Computed values

a-Si3N4 slab terminated by NH2 (4.3 nm⁻²) and NH (4.3 nm⁻²), reaction [C2H3O2]* + Ru(dmpd)2 → dmpd* + [C2H3O2]Ru(dmpd) (Ru(dmpd)2 = bis(2,4-dimethylpentadienyl)ruthenium) at a full inhibitor layer of acetic acid (bound by AcOH + NH2* → C2H3O2* + NH3; 4.3 per nm²), 1.16 nm² cell, gas at 10 Pa | transition-state theory on ωB97M-V//r2SCAN+rVV10 (remark: not checked against measurements; from a constrained structure, not a true saddle; its edge-sharing tetrahedra may be unusually reactive; one patch of a glass that a learned potential made; the slab has a lower form; with estimated vibrations) | log10 of the rate constant from the adsorbed state in s⁻¹ at 250 °C -40.7
low-density amorphous structure of InGaZnO4 at 5.24 grams per cubic centimetre, Ga atom (bonded to 4 O at 1.82 to 1.87 Å) (the higher in coupling of 2 such), defect-free, quenched sample 6 | r2SCAN with semicore states (remark: such values missed their lab check; a learned potential made the glass) | C_Q (e²qQ/h) of ⁷¹Ga 17.3 MHz
vapor-phase Co(CO) splitting into one cobalt atom and CO | B2GP-PLYP-D3(BJ)//ωB97X-D3(BJ) (remark: not checked against measurements) | bond dissociation energy at 0 K 1.00 eV
amorphous In-Ga-Zn oxide (In:Ga:Zn = 1:1:2), In atom (bonded to 6 O; 3.62 Å from the defect) at interstitial H (charge -1; as H on metal; nearest metals Zn at 1.7 Å, Ga at 1.7 Å, Zn at 2.9 Å, Zn at 3.0 Å and In at 3.3 Å) | LAK on r2SCAN geometries (remark: such values missed their lab check, which had only other elements; a learned potential made the glass; usually not the lowest form at this charge; includes a lasting rearrangement of the glass) | ¹¹⁵In NQCC (C_Q) -178 MHz
zb-GaN:Ca,Zr with Ca on 8.33% and Zr on 8.33% of cation sites, stress-free, one quasi-random Ga40Ca4Zr4N48 cell | r2SCAN (remark: not checked against measurements) | a 4.600 Å
the fcc Cu(111) / one sheet of h-BN / fcc Cu(111) junction, listed from the bottom up, strained by up to 0.3%, close-packed rows parallel, the two leads twinned, taking the sheet's zigzag rows | r2SCAN + Landauer transport (remark: this method missed its lab check on sharp joins of pure metals; an idealized interface) | resistance-area product 11.7 fΩ m² | R̄ 92.9 % | areal Landauer conductance 0.07960 ×10¹⁵ S/m²
gaseous Se(vinyl)Cl, name: chloro(vinyl)selenium | binary-encounter-Bethe (BEB) theory on Hartree-Fock orbitals with an ωB97M-V threshold (remark: not checked against measurements) | Maxwell-averaged electron ionisation rate coefficient ⟨σv⟩ at T_e = 2 eV 4.7e-16 m³/s | Maxwell-averaged electron ionisation rate coefficient ⟨σv⟩ at T_e = 3 eV 3.2e-15 m³/s | Maxwell-averaged electron ionisation rate coefficient ⟨σv⟩ at T_e = 5 eV 1.9e-14 m³/s | Maxwell-averaged electron ionisation rate coefficient ⟨σv⟩ at T_e = 10 eV 8.9e-14 m³/s
wurtzite AlN with Zn on 4.17% of the cation sites and Si on 4.17% of the cation sites, stress-free, one quasi-random Al44Zn2Si2N48 cell, single domain | PBEsol (remark: not checked against measurements) | stiffness matrix element C11 374 GPa | stiffness matrix element C12 136 GPa | stiffness matrix element C13 106 GPa | stiffness matrix element C33 357 GPa | stiffness matrix element C44 109 GPa
gaseous Co(MeCp)2, name: bis(methylcyclopentadienyl)cobalt | ωB97M-V//ωB97X-D3(BJ) (remark: the double hybrid and the other functionals disagree) | vertical ionization energy 5.52 eV | AIE 5.34 eV
glassy SiO2, one NH3 molecule, at one cell's lowest site, centred 2.48 Å from the nearest atom of the undisturbed glass, closest contact N to Si 2.02 Å | PBE0-D3(BJ) on r2SCAN+rVV10 geometries (remark: not checked against measurements; a learned potential made the glass) | solution energy (relative to the free gas, negative if bound) -0.81 eV
CH3 adsorbed on Ru(0001) precovered with 5.9 I per nm², 1.02 nm² cell | rev-vdW-DF2 (remark: this method missed its lab check on clean surfaces) | E_ad (negative = bound) -2.07 eV | shift in adsorption energy vs. the clean surface (positive if weaker) 0.42 eV
rutile TiO2 with 2 Ga for Ti and 1 O vacancy in 8 formula units, lowest arrangement found, (110) film at -2% biaxial strain, space group Cm, the ideal rutile cell's axes a ≤ b | r2SCAN+rVV10 (remark: not checked against measurements; for one orientation of the dopants) | lattice constant a 4.572 Å | unit-cell edge length b 4.572 Å | lattice parameter c 2.915 Å | volume per formula unit 30.40 Å³ | maximum absolute deviation of the lattice angles α, β, γ from 90° 3.8 °
O-deficient, Sc-doped monoclinic Hf0.5Zr0.5O2 (P21/c), 6.25% of cation sites holding Sc and 1.56% of O sites empty for charge neutrality, stress-free, one quasi-random Hf15Zr15Sc2O63 cell | PBEsol | one third of the trace of the static dielectric tensor at fixed strain 19.1 | smallest principal component of the clamped static dielectric tensor 16.1 | intermediate principal static dielectric constant at constant strain 19.9 | largest eigenvalue of the static dielectric tensor at fixed strain 21.5
the reaction NH* → H* + N* on Ni(111) | r2SCAN+rVV10//rev-vdW-DF2 (remark: the same calculation in rev-vdW-DF2 missed its lab check) | E_a from the adsorbed reactant 1.47 eV
amorphous HfO2 and amorphous SiO2 between TiN(001) electrodes with 1.7 more O per nm², N on O's site (2.0 Å into the amorphous HfO2 from the electrode's outer plane; nearest its centre are N at 0.0 Å, Ti at 1.9 Å and Hf at 2.0 Å) in a stack | PBEsol on r2SCAN geometries (remark: atoms' shifts narrowly missed their lab check; one small model of the interface) | defect-induced Ti 2p core-level binding-energy shift without final-state effects, for an individual atom 3.6 Å from the defect centre -0.04 eV
surface reaction MoCl5_ads + Si_ads → MoCl4_ads + SiCl_ads on Si-terminated Mo3Si(110) | harmonic transition-state theory on r2SCAN+rVV10//rev-vdW-DF2 (remark: the same calculation in rev-vdW-DF2 missed its lab check on barriers; a lower path, on which other bonds change too, may exist) | log10(k_f/s⁻¹) at 200 °C, per site at unit coverages 4.5 | log10(k_f/s⁻¹) at 300 °C, per site at unit coverages 6.0 | log10(k_f/s⁻¹) at 400 °C, per site at unit coverages 7.1 | log10(k_rev/s⁻¹) at 300 °C, per site at unit coverages 4.5
interstitial H atom near the interface of Al2O3 with Al0.25Ga0.75N(0001), 3.8 Å into the amorphous Al2O3 from interface 1, the Ga face, (0001), of Al0.25Ga0.75N against Al2O3, bonded to 1 O at charge +1, bonded to 2 Al at charge -1 | HSE06 (remark: one site in one model; its depth differs with its charge) | total spin magnetization in charge state +1 0.00 μ_B | shortest bond length of the H atom, to O, charge state +1 0.955 Å | atomic charge of H in the intrinsic atomic orbital basis, charge state +1 0.38 e
gaseous S2F10, name: disulfur decafluoride | PBE0-D3(BJ)//ωB97X-D3(BJ) (remark: not checked against measurements) | E(neutral) − E(anion) with both at the neutral equilibrium geometry 1.35 eV | E(neutral) − E(anion) at the anion's equilibrium geometry 4.75 eV
gas-phase reaction GaH2Ph → GaH + C6H6 | ωB97M-V//PBE0-D3(BJ) (remark: not checked against measurements) | reaction enthalpy at 298 K 54.7 kJ/mol | Gibbs free energy of reaction at 298 K and 1 bar 19 kJ/mol | Gibbs free energy of reaction at 500 K and 1 bar -6 kJ/mol | Gibbs free energy of reaction at 700 K and 1 bar -29 kJ/mol
layered hexagonal AlN co-doped with 16.7 cat% Be and 16.7 cat% Hf, held flat, stress-free, one quasi-random Al32Be8Hf8N48 cell | HSE06 on r2SCAN+rVV10 geometries (remark: not checked against measurements) | ΔE relative to wurtzite 159.6 meV per formula unit
gas-phase reaction Sr(OEt)2 → Sr(OEt) + OEt | r2SCAN-D4//PBE0-D3(BJ) (remark: not checked against measurements) | bond dissociation enthalpy (BDE) at 298 K 358.2 kJ/mol
the gas-phase dissociative electron attachment e⁻ + SH(NEtMe) → SH⁻ + NEtMe | CCSD(T)//ωB97X-D3(BJ) (remark: not checked against measurements) | thermodynamic threshold (T = 0 K) 0.26 eV
the gas-phase reaction Sb(NHMe)3 → SbH(NHMe)2 + HN=CH2 | PBE0-D3(BJ) (remark: not checked against measurements) | single-step enthalpy barrier at 298 K 190.2 kJ/mol | S_TS − S_reactants at 298 K and 1 bar, single step -6 J/(mol K)
metallic silver (Fm-3m, no. 225), self-supporting film (orientation (100), thickness 0.41 nm), 2 atomic layers, 300 K, current along [001] | PBEsol + non-self-consistent spin-orbit coupling on rescaled r2SCAN geometries (remark: not checked against measurements) | conductance per unit width in the ballistic limit (Fermi energy shifted by -0.2 eV) 5.18 G₀/nm | conductance per unit width in the ballistic limit (Fermi energy shifted by -0.1 eV) 5.30 G₀/nm | conductance per unit width in the ballistic limit (Fermi energy shifted by +0.1 eV) 5.50 G₀/nm | conductance per unit width in the ballistic limit (Fermi energy shifted by +0.2 eV) 5.60 G₀/nm